{"compound": "tetragonal copper nitroprusside (FeCuC₅N₆O)", "system": "+2.4% (001) biaxial strain, out-of-plane dimension fixed", "method": "WC", "largest spin moment on one atom [μB]": 0.640}
{"compound": "MgHgZn₂O₄", "space_group": "No. 25", "method": "PET-OMAD-S+D3(BJ) (machine-learned potential)", "shear modulus (Hill average) [GPa]": 23.95, "Young's modulus (Hill average) [GPa]": 67.61, "Poisson's ratio (Hill average)": 0.412, "longitudinal speed of sound in a polycrystal [km/s]": 4.827, "transverse speed of sound in a polycrystal [km/s]": 1.871, "elastic Debye temperature [K]": 270.4}